DFT results

[GAM] La3IrPt2 [C2/m], (100) surface, 6.9 Å film (remark: doubtful: it includes the strain energy of another functional's geometry): surface energy = 0.67 J/m²
[r2SCAN] CuInSn [P4/nmm], (100) face, d_slab = 9.0 Å: surface energy = 0.59 J/m²